Calculated properties

Calculations on a sheet of HfSeTe with PET-OMAD-S (machine-learned potential) yield a lowest optical phonon at the zone centre (negative if imaginary) of 89.90 cm⁻¹. With MACE-MPA-0 (machine-learned potential), we obtain for Cs$_{6}$NiCdO$_{2}$ in P-6m2, No. 187 a lowest optical phonon at the zone centre (negative if imaginary) of -26.57 cm⁻¹.